| compound | symmetry | case | theory | distance from Cu to B (the 4 nearest B) [Å] | stretching force constant between Cu and B (the 4 nearest B) [eV/Å²] | distance from Cu to P (the 6 nearest P) [Å] | stretching force constant between Cu and P (the 6 nearest P) [eV/Å²] |
|---|---|---|---|---|---|---|---|
| zinc-blende BP | F-43m | interstitial Cu, charge +1 | DFT (r2SCAN) | 2.05 | 6.4 | 2.36 | 3.9 |